Computed values

With r2SCAN, we obtain for B on Ga's site next to Ca on Ga's site in wurtzite GaN [P63mc] (net spin 1 μB at charge 0 and 0 μB at charge -1) a mass-weighted atomic displacement between the relaxed 0 and -1 charge states of 2.05 amu^½ Å and a largest atomic displacement between the 0 and -1 charge states of 0.23 Å. Calculations on tetragonal (P42/nmc) ZrO2 with Nd on 6.25% of the cation sites and compensating vacancies on 1.56% of the O sites (clamped to the polar phase's (001) plane at -2% biaxial strain, in its own lowest orientation, one quasi-random Zr30Nd2O63 cell) with r2SCAN+rVV10 yield an effective coordination number around Nd of 7.8, a mean bond length of neodymium atoms of 2.386 Å, an effective coordination number around Zr of 6.7, a mean bond length of zirconium atoms of 2.149 Å, an effective coordination number around O of 3.4 and a mean bond length of oxygen atoms of 2.159 Å. Calculations on the elementary step TiF4(ads) + SiI3(ads) → TiF3(ads) + SiFI3(ads) on Si-terminated C49 TiSi2(021) (a < c < b axis setting) with harmonic transition-state theory on RPBE//rev-vdW-DF2 (remark: the surface itself rearranges; an adsorbate has partly split; further bonds break past the saddle) yield a common logarithm of the rate constant of the forward reaction in s⁻¹ per site, at 400 °C and unit coverages of 9.1. Calculations on diamond(111), with one H on each top C atom, after replacing 18.3 H per nm² by Cl (0.88 nm² cell) with r2SCAN+rVV10 (remark: a rebuilt layer, which a real surface needn't reach) yield a mean net atomic charge (Bader) before modification, surface C that gains 1 added Cl neighbours of 0.00 e, a mean net atomic charge (Bader) after modification, surface C with 1 added Cl neighbours of 0.13 e, a pre-modification average C–C back-bond distance (bonds that remain unbroken) at surface C sites that bind 1 added Cl of 1.540 Å and a mean interatomic distance along intact C–C back bonds in the modified surface, for surface C binding 1 added Cl of 1.540 Å. With RPBE, we obtain for Pd at the Σ11 symmetric tilt grain boundary of bcc Mo with boundary plane (332) and tilt axis [1-10] (one solute atom per 0.93 nm²) (remark: only its sign in r2SCAN was checked against measurements) a Rice-Wang change in work of separation per solute atom, solute at its most stable site on either fracture surface (negative if embrittling) of -0.48 eV. With LDA, we obtain for layered hexagonal (held flat) ZnO with Y on 8.33% of the cation sites and compensating vacancies on 4.17% of the cation sites (stress-free, one quasi-random Zn42Y4O48 cell) (remark: not checked against measurements) a lattice parameter a of 3.410 Å and a lattice constant c of 4.434 Å. Calculations on the third transition state in the aqueous cleavage of the Si-N bond of SiH(OH)2-NHSiH3 (a cluster model of silicon nitride) by HF2⁻ with NH4⁺ (3 further explicit waters, etchant at 1 mol/L, its parts already together, associative path; at this point: Si-N breaks) with B3LYP-D4/C-PCM yield a Si–N_LG distance (LG: leaving group) of 2.458 Å and an absolute value of the imaginary frequency of 132 cm-1. With HSE06, we obtain for Er on Mg's site in MgZn7Se8 [F-43m] (an ordered alloy) (remark: this method missed its lab check) a most positive thermodynamically stable charge state of 1 e and a q_min (lowest stable charge state) of 0.00 e. Calculations on an O atom (bonded to 1 Si at 1.57 Å and 1 Hf at 2.10 Å with an angle of 139°; 2.6 Å from the defect's centre; 1.8 Å into the amorphous SiO2 from the SiO2/HfO2 interface nearest the channel's lower face) at interstitial H (charge -1; 2.0 Å into the amorphous SiO2 from the Si0.75Ge0.25/SiO2 interface at the channel's lower face) in a stack of HfO2 with an interfacial layer of SiO2 on Si0.75Ge0.25(001) strained to match silicon with HSE06 (remark: one small model of the interface; the alloy is an ordered stand-in; atoms move off their sites) yield a ground-state IAO charge of O of -0.90 e. With harmonic transition-state theory on r2SCAN+rVV10//rev-vdW-DF2, we obtain for the reaction SiCl4* → SiCl3* + Cl* on Si-terminated Mo3Si(110) precovered with 8.9 C per nm² (1.35 nm² cell) (remark: the same calculation in rev-vdW-DF2 missed its lab check on clean surfaces' barriers; the surface itself rearranges; an adsorbed state may be short-lived; may include a further rebuilding of the surface; a lower path may have been missed) a log₁₀(k_−1/s⁻¹), reverse step, per site with θ = 1 for each reacting adsorbate, T = 300 °C of -3.7. With transition-state theory with Eckart tunneling on PBE0-D3(BJ)//ωB97X-D3(BJ), we obtain for the gas-phase ligand exchange AlH(CH3)2 + Si(CH3)3(N(CH3)2) → AlH(N(CH3)2)(CH3) + Si(CH3)4 (remark: not checked against measurements) a log10(k∞/cm³ molecule⁻¹ s⁻¹) at 100 °C of -25.8, a log10(k∞/cm³ molecule⁻¹ s⁻¹) at 200 °C of -24.0, a log10(k∞/cm³ molecule⁻¹ s⁻¹) at 300 °C of -22.8 and a log10(k∞/cm³ molecule⁻¹ s⁻¹) at 400 °C of -21.9. With RPBE//r2SCAN+rVV10, we obtain for the reaction SiH4(g) + Cl* → SiH3* + HCl(g) (exchange with a surface group; the two bonds swap partners) at a surface Ge atom next to Si on Si(001) surface with a 2×1 surface unit cell and Cl termination (2.36 nm² cell) (remark: not checked against measurements; a higher saddle may lie on the way; other bonds change too; the saddle covers only a later part of the step; the saddle covers only part of the step) a reverse activation energy from the adsorbed products of 1.10 eV.